{"compound": "Rb2Be2Br5Cl", "space_group": "Cm", "method": "AM05", "remark": "doubtful: it includes the strain energy of another functional's geometry", "ΔE_mix vs. Cmc21 RbBeCl3 and Cmc21 RbBeBr3 [meV per atom]": -0.410}
{"compound": "Na2HgSnSe4", "space_group": "I-4", "method": "N12", "remark": "doubtful", "one-third of the trace of the high-frequency dielectric tensor": 5.887, "isotropically averaged refractive index n(λ → ∞)": 2.426}
{"compound": "InPbSb2", "space_group": "R-3m", "method": "r²SCAN", "remark": "without LO-TO splitting", "highest-frequency Γ mode without LO–TO splitting [cm-1]": 108}
{"compound": "ScZnGaSi", "space_group": "Pmmm", "system": "on the lattice of ScZnGaAl", "method": "WC+SOC", "density of states N(E) averaged over approximately E_F ± 0.2 eV [states/eV per atom]": 0.444}
{"compound": "CsKH2Cl4", "space_group": "I422", "method": "GGA-PBEsol", "static dielectric constant": 11.2}
{"compound": "In6AlSb7", "space_group": "R3m", "method": "PET-OMat-S (machine-learned potential)", "Hill shear modulus [GPa]": 17.74, "VRH-averaged elastic modulus E [GPa]": 46.58, "elastic stiffness c11 [GPa]": 69.59, "elastic stiffness c12 [GPa]": 30.48, "elastic stiffness c13 [GPa]": 24.50, "elastic stiffness c33 [GPa]": 74.77}
{"compound": "PbS", "space_group": "P21/m", "system": "at 1.5 GPa", "method": "r²SCAN", "calculated E_g [eV]": 0.89, "experimental value": "PbS (phase not stated) at ambient pressure: band gap 0.41 eV (direct, bulk)"}
{"compound": "Li2ZnIn2Se4S", "space_group": "Cm", "method": "PET-OMat-S (machine-learned potential)", "cell volume per atom [Å³ per atom]": 25.5}
{"compound": "Sc2Si2Se7", "space_group": "C2/m", "method": "SCAN+rVV10", "enthalpy of formation [eV per atom]": -0.90}
{"compound": "CaNbOsGa", "space_group": "F-43m", "method": "GGA-PBEsol", "remark": "doubtful", "one-third of the trace of the high-frequency dielectric tensor": 32.51, "isotropically averaged refractive index n(λ → ∞)": 5.702}
{"compound": "ZnZrO3", "space_group": "Pnma", "method": "r2SCAN+D3(BJ)-ATM", "lowest zone-center optical phonon frequency (negative if imaginary) [cm-1]": -59.37, "one-third of the trace of the high-frequency dielectric tensor": 4.808, "isotropically averaged refractive index n(λ → ∞)": 2.193}
{"compound": "CaCrMnP2", "space_group": "I-4m2", "system": "-1.5% biaxial strain in the (100) plane", "method": "r²SCAN", "density of states N(E) averaged over approximately E_F ± 0.2 eV [states/eV per atom]": 0.516, "spin polarization P close to the Fermi level [%]": -28.70, "largest single-site spin moment (m_max) [Bohr magnetons]": 2.592}
{"compound": "Pd3Rh", "space_group": "Pm-3m", "method": "r²SCAN", "remark": "without LO-TO splitting", "highest-frequency Γ mode without LO–TO splitting [cm-1]": 226}
{"compound": "Ba3Au2Hg2As4", "space_group": "P-3m1", "method": "revPBE0", "cell volume per atom [Å³ per atom]": 28.1}
{"compound": "BaRhSiO6", "space_group": "P312", "method": "LAK", "remark": "doubtful: it includes the strain energy of another functional's geometry", "enthalpy of formation [eV per atom]": -2.00}
{"compound": "KPbSb", "space_group": "P63mc", "method": "GGA-PBEsol", "remark": "doubtful", "static dielectric constant": 16.4}
{"compound": "Sc2HfZnN", "space_group": "P4/mmm", "system": "on the lattice of Sc2TiZnN", "method": "PBEsol+SOC", "density of states N(E) averaged over approximately E_F ± 0.2 eV [states/eV per atom]": 0.382}
{"compound": "MgCN2", "space_group": "R-3m", "system": "-2% uniaxial strain along [11-20]", "method": "DD-r2SCANH", "calculated E_g [eV]": 6.32}
{"compound": "LaRhZnGe2", "space_group": "I-4m2", "method": "GGA-PBEsol", "remark": "doubtful: two programs disagree under PBEsol", "isotropic aggregate V_S [km s⁻¹]": 2.405, "Debye temperature from elastic constants [K]": 303.3}
{"compound": "VAlO2", "space_group": "R-3m", "method": "r²SCAN", "remark": "doubtful: the cells may be in different spin or electronic states, so their differences needn't come from the stated change", "enthalpy of formation [eV per atom]": -2.08}
{"compound": "Ag4InBi3Sb4", "space_group": "Pm", "system": "on the lattice of Ag4InSn3Sb4", "method": "GGA-PBEsol", "density of states N(E) averaged over approximately E_F ± 0.4 eV [states/eV per atom]": 0.410}
{"compound": "Al4P2AsSb", "space_group": "R3m", "system": "at 2 GPa", "method": "PET-OMat-S (machine-learned potential)", "cell volume per atom [Å³ per atom]": 23.0}
{"compound": "Ba2ScHfO6", "space_group": "Fm-3m", "method": "LAK", "density of states N(E) averaged over approximately E_F ± 0.2 eV [states/eV per atom]": 0.690}
{"compound": "Mg3ZnTe4", "space_group": "P-43m", "system": "+1.5% biaxial strain in the (111) plane", "method": "GGA-PBEsol", "lowest zone-center optical phonon frequency (negative if imaginary) [cm-1]": 52.62, "one-third of the trace of the high-frequency dielectric tensor": 6.357, "isotropically averaged refractive index n(λ → ∞)": 2.521, "signed birefringence (n_ε − n_ω)": -0.010}
{"compound": "TlSrFCl2", "space_group": "P21/m", "system": "on the lattice of TlCdFCl2", "method": "HSE06+BSE", "lowest direct exciton binding energy [eV]": 0.761, "index of refraction at 589 nm (excitons included)": 2.022}
{"compound": "GdSnC", "space_group": "P4/nmm", "system": "on the lattice of GdSnO", "method": "HSE", "remark": "doubtful", "spin polarization P close to the Fermi level [%]": 10.86}
{"compound": "V3Mo3Sn2", "space_group": "R32", "system": "on the lattice of V3Mo3Ge2", "method": "r²SCAN", "density of states N(E) averaged over approximately E_F ± 0.2 eV [states/eV per atom]": 0.391}
{"compound": "WNb", "space_group": "Fd-3m", "system": "on the lattice of TaNb", "method": "GGA-PBEsol", "calculated E_g [eV]": 0.00}
{"compound": "KLa2TaS4O2", "space_group": "P-1", "method": "GGA-PBEsol", "Debye temperature from elastic constants [K]": 268.6}
{"compound": "SnSi5C6", "space_group": "P-4m2", "method": "GGA-PBEsol", "cell volume per atom [Å³ per atom]": 11.2}
{"compound": "PbSiS2Se2", "space_group": "C2", "method": "r²SCAN", "isotropic aggregate V_S [km s⁻¹]": 1.498, "Debye temperature from elastic constants [K]": 161.9}
{"compound": "ZrSnS4", "space_group": "P2/m", "method": "HSE06+D3(BJ)", "enthalpy of formation [eV per atom]": -1.18}